a free-standing (100) film of 8 cation layers cut from tetragonal (P42/nmc) ZrO2, indexed on a 3.6 × 3.6 × 5.2 Å cell, with 1 NH3 taken up on each face per 37 Å² cell by one-shot HSE06 on r²SCAN+rVV10 orbitals and geometries (remark: this method missed its lab check; it may have no barrier to the lower form; sensitive to the arrangement of H; only metastable; the k-mesh can miss a band edge) -> IP (bulk VBM, average of both sides) 7.04 eV
the aqueous equilibrium [Cd(CH2N5)(H2O)5]⁺ ⇌ [Cd(CH2N5)(OH)(H2O)4] + H⁺, ligand, in any protonation state: 5-aminotetrazolate by r²SCAN-D4/SMD//B3LYP-D4 with 12 explicit outer waters (remark: the same calculation in ωB97M-V/SMD missed its lab check; the method's mean absolute error on like measurements is 2.6 log units) -> negative base-10 logarithm of the acid dissociation constant at 25 °C 6.2
amorphous SiO2 with 4.1 F per nm², N atom (bonded to 2 C and Hf, and to Si of the surface) of intact adsorbed Hf(NEtMe)4, coverage 0.69 per nm² by r²SCAN on r²SCAN+rVV10 geometries (remark: one small patch, and a learned potential made the glass; the surface is metastable, as it has a lower form) -> Bader atomic charge q(N) in the electronic ground state -1.45 e, net Bader charge of the core-ionized nitrogen atom, core-hole charge included -1.29 e, Bader electrons gained by the adsorbate upon core-hole creation (overestimates the charge transfer) 0.15
substitutional C on an O site with added H near the amorphous Al2O3/amorphous InGaZnO4 interface, at a depth of 1.2 Å in amorphous InGaZnO4 from interface 1 by r2SCAN meta-GGA (remark: one site in one model; its depth differs with its charge; not checked against measurements) -> binding energy Eb referenced to an isolated H atom, positive for a bound state, with the defect charge unchanged at -1 3.24 eV
tetragonal N3Nb4 (I4/mmm, No. 139), vacancy-assisted titanium migration, substituting for Nb, as a complex with a vacant Nb site by r2SCAN meta-GGA -> Bader charge on Ti in the most stable configuration 1.67 e, magnetic moment of the titanium atom in the minimum-energy configuration 0 μB, relaxation volume in the lowest-energy state -5.5 Å^3, shortest Ti–N interatomic distance in the most stable configuration 2.09 angstrom
SiHCl3(ads) → SiCl3(ads) + H(ads) on Mo3Si(110) (Si termination, N precoverage 11.8 nm⁻²), in-plane cell area 1.35 nm² by r²SCAN+rVV10//rev-vdW-DF2 (remark: the same calculation in rev-vdW-DF2 missed its lab check on clean surfaces' barriers; the layer has a lower arrangement that the search missed; the surface itself rearranges; counts from the reactant's rearranged layer; may include a further rebuilding of the surface; it binds differently on the clean surface; the clean surface's value is doubtful) -> ΔΔE_TS (covered − clean, each vs. gas phase) 0.56 eV
Ru(acac)2(CO)2* → Ru(CH3C(O)CHC(CH2)O)(acac)(CO)2* + H* step on Ru(0001) with 3.8 NH per 100 Å² preadsorbed, 1.59 nm² cell, acac: acetylacetonate by harmonic transition-state theory on optB88-vdW//rev-vdW-DF2 (remark: the same calculation in rev-vdW-DF2 missed its lab check on clean surfaces' barriers; may be too fast, as any rise to the separated fragments isn't counted) -> log10 kf(200 °C) in s⁻¹ 12.5, log10 kf(300 °C) in s⁻¹ 12.8, log10 kf(400 °C) in s⁻¹ 12.9
rhombohedral perovskite lanthanum aluminum oxide, Sr_La-N_O pair, charge +2, atom: O with 1 N at 1.46 Å, 1 Al at 1.97 Å, 3 La at 2.60 to 3.10 Å and 1 Sr at 2.74 Å, 1.5 Å from the defect by HSE06 ΔSCF on r²SCAN geometries (remark: such values missed their lab check) -> O 1s core-level binding energy shift from the defect-free crystal 2.66 eV